tetragonal AlSb in P4_2/mnm, #136, (100) face, t_film = 7.5 Å by HSE06 (remark: doubtful: it includes the strain energy of another functional's geometry) -> γ_surf 0.21 J/m^2
tetragonal AgCuW in I4mm, #107, (110) face, t_film = 13.5 Å by SevenNet-l3i5 (machine-learned potential) -> γ_surf 2.12 J/m^2
hexagonal Al3Ca2Pd in P6_3/mmc, #194, (10-10) face, t_film = 9.7 Å by r2SCAN+SOC (remark: doubtful: it includes the strain energy of another functional's geometry) -> γ_surf 0.90 J/m^2
trigonal CoCu2Ni2 in P-3m1, #164, (10-10) face, t_film = 8.6 Å by vdW-DF-cx (remark: doubtful: it includes the strain energy of another functional's geometry) -> γ_surf 2.93 J/m^2
tetragonal IrPtZr4 in P4/mcc, #124, (101) face, t_film = 4.2 Å by PET-MAD-S 1.6 (machine-learned potential) -> γ_surf 1.74 J/m^2
cubic Ag in Fm-3m, #225, (311) face, t_film = 15.9 Å by HISS (remark: doubtful: it includes the strain energy of another functional's geometry) -> γ_surf 0.91 J/m^2 [experiment: Ag (Fm-3m): mean surface energy 1.14 J/m² (crystal-vapor)]
tetragonal IrPdSnZn in I-4m2, #119, (100) face, t_film = 10.3 Å by r²SCAN -> γ_surf 1.24 J/m^2
Mg4AgGa5 in P4/mmm, (101) surface, 11.9 Å film by BEEF-vdW (remark: doubtful: it includes the strain energy of another functional's geometry) -> γ_surf 0.76 J/m^2
tetragonal Au2InMg3 in P4/mmm, #123, (101) face, t_film = 6.3 Å by HSE03+SOC (remark: doubtful: it includes the strain energy of another functional's geometry) -> γ_surf 0.91 J/m^2
CsNiI3 in P63/mmc, (10-10) surface, 20.5 Å film by PET-OMat-S+D3(BJ) (machine-learned potential) (remark: not the ground state) -> γ_surf 0.18 J/m^2
orthorhombic S2SeZn3 in Cmc2_1, #36, (110) face, t_film = 11.3 Å by r²SCAN -> γ_surf 0.45 J/m^2
alpha-FSY in P4/nmm, #129, (100) face, t_film = 20.5 Å by HSE06 -> γ_surf 0.75 J/m^2
monoclinic Ag3CoCu2 in C2/m, #12, (100) face, t_film = 4.1 Å by PBEsol+SOC -> γ_surf 1.45 J/m^2
YNi2Al2 in I4/mmm, (100) surface, 7.9 Å film by r2SCAN+rVV10 -> γ_surf 1.84 J/m^2
tetragonal GaHf2In4 in P4/mbm, #127, (100) face, t_film = 10.0 Å by PBEsol -> γ_surf 1.45 J/m^2
tetragonal Ni3Pt in I4/mmm, #139, (100) face, t_film = 9.0 Å by EAM (force field) -> γ_surf 2.30 J/m^2
Zr4CoNi in I422, (100) surface, 9.5 Å film by r²SCAN -> γ_surf 1.93 J/m^2
orthorhombic In2S3 in Imm2, #44, (110) face, t_film = 11.2 Å by HISS (remark: doubtful: it includes the strain energy of another functional's geometry) -> γ_surf 0.42 J/m^2
Ca3Au2AgIn3 in P-62m, (10-10) surface, 13.7 Å film by HSE06 (remark: doubtful: it includes the strain energy of another functional's geometry) -> γ_surf 0.87 J/m^2
orthorhombic As2Cr in Cmc2_1, #36, (010) face, t_film = 22.7 Å by PBEsol -> γ_surf 1.11 J/m^2
monoclinic BaBiGePt2 in P2_1/m, #11, (010) face, t_film = 9.3 Å by rMS-RPBEl (remark: doubtful: it includes the strain energy of another functional's geometry) -> γ_surf 0.59 J/m^2
monoclinic CeRuSn in C2/m, #12, (001) face, t_film = 19.2 Å by HSE12s (remark: doubtful: it includes the strain energy of another functional's geometry) -> γ_surf 1.15 J/m^2
Hf3TiAs4 in P3m1, (11-20) surface, 5.6 Å film by SOGGA (remark: doubtful: it includes the strain energy of another functional's geometry) -> γ_surf 1.78 J/m^2
rhombohedral Ca4Mg3 in R-3, #148, (11-20) face, t_film = 14.9 Å by PBEsol -> γ_surf 0.66 J/m^2